Task: estimate the PET-OMat-S (machine-learned potential) result for LiTaIrGa (F4̄3m, No. 216) (remark: without LO-TO splitting).
Answer: maximum zone-center phonon frequency (no LO-TO splitting) 418 1/cm

Q: What does BEEF-vdW give for ZrPd₃Si₂ (P6/mmm, No. 191) (remark: without LO-TO splitting)?
A: The maximum zone-center phonon frequency (no LO-TO splitting) is 387 1/cm.

Q: What does DFT-PBEsol give for InPO₄ (F4̄3m, No. 216) (remark: without LO-TO splitting)?
A: The maximum zone-center phonon frequency (no LO-TO splitting) is 1113 1/cm.

Q: What does MACE-MPA-0 (machine-learned potential) give for Sc₆YGaO₁₂ (R3̄, No. 148) (remark: without LO-TO splitting)?
A: The maximum zone-center phonon frequency (no LO-TO splitting) is 601 1/cm.

Q: What does MACE-MPA-0 (machine-learned potential) give for Sc₄Si₃GeO₁₄ (Pm, No. 6) (remark: without LO-TO splitting)?
A: The maximum zone-center phonon frequency (no LO-TO splitting) is 984 1/cm.

Q: What does DFT-PBEsol give for HgGa4P4Se (R3m) (+1.5% biaxial strain in the (0001) plane, other dimensions held) (remark: without LO-TO splitting)?
A: The maximum zone-center phonon frequency (no LO-TO splitting) is 360 1/cm.

Task: estimate the DFT (r2SCAN) result for MgHfPtZn (F-43m) (remark: without LO-TO splitting).
Answer: maximum zone-center phonon frequency (no LO-TO splitting) 271 1/cm

Task: estimate the PET-OMat-S (machine-learned potential) result for CoWF6 (R-3) (remark: without LO-TO splitting).
Answer: maximum zone-center phonon frequency (no LO-TO splitting) 605 1/cm